low-density amorphous InGaZnO$_4$ (5.24 g/cm³), Zn atom (bonded to 4 O; 3.66 Å from the defect) at an O vacancy holding one H (charge +1; as H on metal; the missing O was bonded to 1 In, 1 Ga and 1 Zn; nearest metals Zn at 1.9 Å, In at 2.2 Å, Zn at 2.7 Å, Ga at 2.9 Å and In at 3.2 Å) by r2SCAN meta-GGA (remark: such values missed their lab check; a learned potential made the glass) => quadrupole coupling C_Q of ⁶⁷Zn -26.2 MHz, field-gradient asymmetry η 0.59
amorphous In-Zn-O with In:Zn = 1:3, Zn atom (bonded to 4 O at 1.99 to 2.10 Å), defect-free, quenched sample 4 by LAK on r2SCAN geometries (remark: such values missed their lab check; a learned potential made the glass) => quadrupole coupling C_Q of ⁶⁷Zn 20.6 MHz
a-In–Ga–Zn–O with cation ratio In:Ga:Zn = 1:1:4, Zn atom (bonded to 4 O at 1.89 to 1.98 Å), defect-free, quenched sample 3 by r2SCAN with semicore states (remark: such values missed their lab check; a learned potential made the glass) => quadrupole coupling C_Q of ⁶⁷Zn -13.3 MHz
amorphous In-Ga-Zn oxide (In:Ga:Zn = 2:1:3), Zn atom (bonded to 4 O; 2.46 Å from the defect) at interstitial H (charge +1; as a hydroxyl; nearest metals Zn at 2.5 Å, Zn at 2.5 Å, In at 2.7 Å, Zn at 2.7 Å and In at 3.0 Å) by HSE06 on r2SCAN geometries (remark: such values missed their lab check; a learned potential made the glass) => quadrupole coupling C_Q of ⁶⁷Zn 15.4 MHz
a-In–Ga–Zn–O with cation ratio In:Ga:Zn = 1:3:6, Zn atom (bonded to 3 O; to 4 O without the defect; 2.33 Å from the defect) at an O vacancy holding one H (charge +1; as H on metal; the missing O was bonded to 1 Ga and 3 Zn; nearest metals Zn at 1.8 Å, Zn at 1.9 Å, Zn at 2.3 Å, Ga at 2.8 Å and Zn at 3.3 Å) by r2SCAN meta-GGA (remark: such values missed their lab check; a learned potential made the glass) => quadrupole coupling C_Q of ⁶⁷Zn 47.1 MHz, field-gradient asymmetry η 0.11
amorphous In-Zn-O with In:Zn = 1:1, Zn atom (bonded to 4 O at 1.96 to 2.03 Å), defect-free, quenched sample 1 by HSE06 on r2SCAN geometries (remark: such values missed their lab check; a learned potential made the glass) => quadrupole coupling C_Q of ⁶⁷Zn 9.5 MHz
a-In–Ga–Zn–O with cation ratio In:Ga:Zn = 1:1:2, Zn atom (bonded to 4 O at 1.87 to 2.08 Å), defect-free, quenched sample 4 by LAK on r2SCAN geometries (remark: such values missed their lab check; a learned potential made the glass) => quadrupole coupling C_Q of ⁶⁷Zn -26.8 MHz